Cl substitution for Si at the Si-terminated NiSi₂(111) ∥ N-terminated TiN(111) CSL interface, solute on an Si site, 3.2 Å from the interface, 0.88 nm²/solute, 7:12 matched surface cells, rotated 10.9°, TiN strained by -2.8%/-2.8%; r²SCAN (remark: not checked against measurements; an idealized interface, with no sites tried inside the TiN); segregation energy from a substitutional site in bulk NiSi2 (negative if bound): -1.61 eV
phosphorus substituting for nickel at the coincidence interface between Si-terminated NiSi₂(111) and Ta-terminated WC-type TaN(0001), solute on an Ni site, 0.8 Å from the interface, 0.88 nm²/solute, 7:12 matched surface cells, rotated 10.9°, TaN strained by -1%/-1%; r²SCAN (remark: not checked against measurements; an idealized interface, with no sites tried inside the TaN); segregation energy from a substitutional site in bulk NiSi2 (negative if bound): -1.22 eV